Computed values

[r2SCAN] LaAuIn5 (P4/mmm): bandwidth of hyperbolic dispersion = 0.00 eV, average interband ε₂ between 800 and 2500 nm = 49
[r2SCAN] LaAg9Zn3 (C2/m, No. 12): bandwidth of hyperbolic dispersion = 0.00 eV, average interband ε₂ between 800 and 2500 nm = 51